Crystal	Symmetry	Functional	Mean atomic volume [Å³/atom]
W3MoSe8	P-6m2	GFN1-xTB (tight binding)	19.0